Simulation summary

zinc-blende GaAs [F-43m], S on As's site next to interstitial H, charge 0 by DFT-r2SCAN (remark: such values missed their lab check; one k-point can split like atoms by about 0.3 eV) -> initial-state As 3d core-level binding-energy shift relative to the perfect crystal, averaged over 3 atoms 2.6 Å from the defect center -0.14 eV, initial-state As 3d core-level binding-energy shift relative to the perfect crystal, averaged over 3 atoms 4.7 Å from the defect center -0.08 eV, defect-induced change in the 3d binding energy of one arsenic atom 6.2 Å from the center of the defect (initial-state model, relative to the perfect crystal) 0.06 eV